[BEEF-vdW on rescaled rev-vdW-DF2 geometries] subsurface interstitial F under the Cu(110) surface, 1.8 F atoms/nm², most stable site 2.15 to 4.3 Å deep (remark: the same calculation in rev-vdW-DF2 missed its lab check on pure metals; a whole plane shifted sideways, so it may depend on the slab's size; metastable, as a structure with a displaced host atom lies lower): ΔE_abs = E(host + F) + ½ E(H2, gas) − E(host) − E(HF, gas) = 2.44 eV
[PBEsol on HSE06 geometries] α-Al2O3 (space group R-3c), germanium-magnesium pair (Ge_Al–Mg_Al), charge +1, spin 1/2, about C1 symmetry, nucleus: Ge with 6 O at 1.86 to 1.95 Å, part of the defect, 4.0 Å from the atom with the most spin (remark: HSE06, which gave the structure, may spread the hole too far): CQ(⁷³Ge) = -5.02 MHz, ∫(ρ↑ − ρ↓) dV over the atom's Voronoi cell = 0.000 electrons
[rev-vdW-DF2//r2SCAN+rVV10] NF3 at the clean hexagonal La2O3(0001) surface, undissociated, 0.83 molecules/nm² (remark: not checked against measurements; at best metastable, as a reacted form is lower in r2SCAN+rVV10): adsorption energy, negative when adsorption is favourable = -0.24 eV
[TASK] interstitial H near the interface of pseudomorphic In0.5Ga0.5P on GaAs(001), 7.1 Å into the GaAs from interface 1, bonded to 1 As + 1 Ga at charge +1, bonded to 1 Ga at charge -1 (remark: one site in one model; a metastable level in HSE06; the same calculation in HSE06 missed its lab check): energy of the +1/0 transition level relative to the valence-band edge of GaAs = 1.21 eV, energy of the 0/-1 transition level relative to the valence-band edge of GaAs = 0.34 eV
[PBE0-D3(BJ)/SMD//B3LYP-D4] breaking of the Si-Ge bond in a cluster model of SiGe, SiH2(GeH3)-GeH3, on reaction with HF2⁻ in the aqueous phase, extra explicit waters: 4, etchant: 1 M, mechanism: associative (remark: this method missed its lab check; no saddle was found, so a constrained structure stands in for it; in ωB97M-V/SMD it lies below a neighboring minimum, so is no barrier from that side): Gibbs energy of the Si–Ge cleavage transition state (TS2) at 25 °C measured from the reactants at infinite separation = 80.4 kJ mol⁻¹
[RPBE] Mn_Ti substitutional defect at the (131) twin boundary in C54-type TiSi2, area per solute 0.73 nm², axis convention a < b < c (remark: not checked against measurements): solute segregation energy to the energetically preferred site from a substitutional site in bulk TiSi2 (negative if bound) = -0.33 eV
[rev-vdW-DF2] uncovered (111) face of rhodium, band of the symmetric C-H stretch of CH3 bonded to Al (one mode per cell) at the reacting site after the step AlMe3 → AlMe2* + Me*, A_cell = 1.0 nm² (remark: such values missed their lab check in r2SCAN+rVV10; the product may have lower forms): harmonic vibrational frequency = 2928 cm⁻¹
[DD-r2SCAN] ZnTe, zinc vacancy, total magnetic moment 0 μB for q = 0 and 1 μB for q = -1 (remark: the spin is unsure; one vibration describes it poorly; from an extrapolated curve; such barriers missed their lab check, and real ones can be far lower): Marcus activation energy for electron capture by the defect in charge state 0 = 0.21 eV, Eb,p (classical, CC diagram, q = -1 before capture) = 0.30 eV, non-radiative hole-capture barrier by Marcus theory, starting from charge state -1 = 0.20 eV
[r2SCAN+rVV10] m-Hf0.5Zr0.5O2 (-111) slab in vacuum (P21/c, 6 cation layers), plane-by-plane Hf–Zr alternation, no passivation, Be_Hf ×1 and V_O ×1 per 44 Å², dopants in the second cation plane (remark: not checked against measurements; includes a move of the O vacancy to the surface): mean effective co-ordination number of beryllium = 3.0, mean beryllium bond length ⟨d⟩ = 1.580 Å, average q_Bader(Be) = 1.74 e, min. V_O–Be spacing = 4.79 Å, average change in bond vectors far from the dopants = 0.04 Å
[DFT (r2SCAN)] Ta2C (space group P-3m1), palladium atom occupying a carbon lattice site: Bader charge on Pd = -1.52 e, μ(Pd) = 0 μ_B, trace of the relaxation volume tensor = 16.6 Å³, shortest palladium-tantalum distance = 2.32 Å
[rev-vdW-DF2] Si on S's site in free-standing monolayer GaS (remark: such values missed their lab check): charge-state transition level (0/-1) referenced to the VBM = 1.75 eV, charge-state transition level (0/-1) under the CBM = 0.67 eV, vacuum-aligned ε(0/-1) = -4.69 eV, charge-state transition level (-1/-2) referenced to the VBM = 2.55 eV, charge-state transition level (-1/-2) under the CBM = -0.12 eV, vacuum-aligned ε(-1/-2) = -3.89 eV
[DFT (r2SCAN)] RuSi (space group Pm-3m), sheared along [11-1] on (112), cell otherwise free to relax: d(Ru–Si) of the most stretched bond at shear strain γ = 0% = 2.523 Å, d(Ru–Si) of the most stretched bond at shear strain γ = 1.4% = 2.542 Å, d(Ru–Si) of the most stretched bond at shear strain γ = 3.5% = 2.572 Å, d(Ru–Si) of the most stretched bond at shear strain γ = 7% = 2.626 Å, d(Ru–Si) of the most stretched bond at shear strain γ = 10.5% = 2.686 Å
[r2SCAN+rVV10 + harmonic transition-state theory on rescaled rev-vdW-DF2 geometries and vibrations] inward transport of atomic hydrogen at the NiAl (100) facet terminated by aluminum, 1.5 hydrogen atoms nm⁻², surface to subsurface (depth ≤ 2.15 Å), most stable site in each region, no quantum tunneling (remark: not checked against measurements): rate constant at 200 °C expressed as log₁₀(k/s⁻¹) = -3.3, rate constant at 300 °C expressed as log₁₀(k/s⁻¹) = -0.5, rate constant at 400 °C expressed as log₁₀(k/s⁻¹) = 1.5
[rev-vdW-DF2] reaction Mo(N(CH3)2)* + H* → Mo* + HN(CH3)2* on Mo/Si-terminated tetragonal MoSi2(110) (remark: this method missed its lab check; the saddle is only one stage's, and another may be higher; DFT didn't follow the whole path): activation barrier from reactants adsorbed at infinite separation = 0.88 eV
[HSE06 ΔSCF] amorphous HfO2 on amorphous In3GaZn2O8, Hf atom (bonded to 5 O at 1.90 to 2.12 Å; 2.2 Å from the defect's centre; 1.6 Å into the amorphous HfO2 from the interface) at an O vacancy (charge +2; 0.5 Å into the amorphous In3GaZn2O8 from the interface) in a stack (remark: atoms' shifts narrowly missed their lab check; one small model of the interface; includes a wider rearrangement of the stack; the frozen core made Hf's shifts 21% too large in test molecules): Hf 4f chemical shift relative to the same atom in the absence of the defect = 0.59 eV
[DFT (LDA)] CaO:Sr (rock salt, 1 Sr_Ca in 16 f.u.), all stresses zero, Im-3m, pseudo-cubic a ≤ b ≤ c (remark: the same calculation in PBEsol on the r2SCAN+rVV10 structure missed its lab check): optical dielectric constant along the a axis = 3.89, clamped-ion permittivity along the b axis = 3.89, optical permittivity ε∞ along c = 3.89